First-principles data

[r²SCAN] vanadium tetraphosphide [C2/c], interstitial Na atom: Eb of one added Na atom = -1.75 eV, insertion voltage for a single Na atom = -1.75 V, relaxation volume Ω_rel of an interstitial sodium atom = 13.9 Å³, change in total magnetic moment of the cell on adding one Na atom = 0.09 Bohr magnetons
[r2SCAN+rVV10] Zn3BeO4 [I-42m]: energy separation to the next conduction band at the CBM = 3.98 eV, smallest separation ΔE_min to the next band for near-edge hole states = 0.00 eV, minimum eigenvalue of the hole effective-mass tensor = 1.60 m_e, maximum eigenvalue of the hole effective-mass tensor = 1.72 m_e, energy separation between the VBM and the opposite-spin valence band edge = 0.00 eV, energy separation between the highest and second-highest valence bands at the VBM k-point = 0.00 eV
[HSE06] Sc3InS6 [I41/amd]: calculated energy gap = 1.83 eV
[r²SCAN] Cs2Bi2O5 [Imma], (010) facet: surface energy per unit area = 0.29 J m⁻²
[r²SCAN] BaHoAgTe3 [Cmcm]: ρ_calc = 6.75 g/cc, energy above the lowest-energy combination of other phases = -24 meV per atom
[r²SCAN] β-magnesium molybdate [C2/m]: magnetization M = 0.00 Bohr magnetons per atom
[r²SCAN] SnBi [Fm-3m]: magnetization M = 0.00 Bohr magnetons per atom
[r²SCAN] Mn2CoPb3 [Cmmm]: magnetization M = 1.55 Bohr magnetons per atom
[r²SCAN] MgIn2GeN4 [I-42m], neutral N vacancy, under nitrogen-rich conditions: E_form = 1.76 eV
[r²SCAN] Sc3Bi2Se [P63/mmc], (10-10) facet (remark: on (10−10), with the saddle 0.71 eV below the gas): r2SCAN NH3(g) dissociative chemisorption barrier = 0.00 eV
[r²SCAN] Gd3CuO6 [P-1], (1-10) facet: VBM depth below vacuum = 5.89 eV
[r²SCAN] Ba3HfSn12O16 [Pm]: mean atomic volume = 19.7 A^3/atom
[RPBE] YFe3 [R-3m], (0001) facet: ΔE_O (RPBE) = -1.596 eV
[r²SCAN] CuSbTe [Pnma], (100) facet: VBM depth below vacuum = 4.27 eV
[r²SCAN] Fe3Ga2 [R-3m], (0001) facet: workfunction = 4.62 eV
[r2SCAN+U] Mn3Cr2Si3O12 garnet: ρ_calc = 4.43 g/cc, energy above the lowest-energy combination of other phases = 14 meV per atom
[r²SCAN] MgPd6Sn [P4/mmm]: shear modulus μ = 42 GPa, Young's modulus (Y) = 116 GPa
[r2SCAN+rVV10] TlBF4 [Pnma]: ρ_calc = 5.47 g/cc, energy above the lowest-energy combination of other phases = -154 meV per atom, energy of cohesion = 4.88 eV per atom
[r2SCAN+rVV10] InAsS4 [I-4], (001) facet: semilocal ionisation potential IP = E_vac − EV = 6.61 eV, EA (semi-local DFT) = 4.48 eV
[r²SCAN] Mn3Pd5 [Cmmm], (221) surface: molecular H2S adsorption energy (DFT, r2SCAN) = -0.46 eV
[HSE06] HgGaSbTe [Pmn21]: calculated minimum vertical gap between the valence and conduction bands = 0.39 eV
[r²SCAN] Sc5Hf3N8 [R-3m], neutral N vacancy: M_tot(with vacancy) − M_tot(pristine) = 0.00 Bohr magnetons
[BEEF-vdW, on RPBE's structures] Zr2TiC3 [P-3m1], (10-12) facet: BEEF-vdW hydrogen adsorption energy E_ads = -0.61 eV
[r2SCAN+rVV10] Zn2SiTe4 [I-4]: formation enthalpy = -0.32 eV per atom
[r²SCAN] Mn2Co3Ga [Cmmm]: ρ_calc = 8.57 g/cc, energy above the lowest-energy combination of other phases = 45 meV per atom, energy of cohesion = 4.08 eV per atom, N(EF) = 0.57 per eV per atom
[r²SCAN] FeCo6Ga3 [R3m]: ρ_calc = 8.92 g/cc, energy above the lowest-energy combination of other phases = 2 meV per atom, energy of cohesion = 4.33 eV per atom, N(EF) = 0.24 per eV per atom
[r2SCAN+rVV10] strontium orthoborate [R-3c], (01-12) facet: surface energy per unit area = 0.95 J m⁻²
[r²SCAN] Mg3Al2 [P4132], (310) surface: workfunction = 3.82 eV
[HSE06] Y4Cu4W7O28(SO4) [P1]: calculated band gap with SOC = 2.69 eV, ρ_calc = 6.79 g/cc, energy above the lowest-energy combination of other phases = 81 meV per atom
[DD-r2SCANH with spin-orbit coupling] Ge3As2P [C2/m]: smallest vertical gap relative to the band gap Eg, both from DD-r2SCANH = 0.03 eV
[r2SCAN+rVV10] ZrVW [Imma]: compression modulus = 183 GPa
[RPBE] TiVB4 [P6/mmm], (10-12) facet: ΔE_H (RPBE) = -0.67 eV